extra Sr atom in organosilicate glass (SiCOH) with one methyl group to three Si, q = 0, average of the lowest-energy sites of the cells | DFT-r2SCAN (remark: the glass is a bond-switching model) | Q$_{B}$(Sr): 1.69 e | total spin moment of the cell: 0.0 μ_B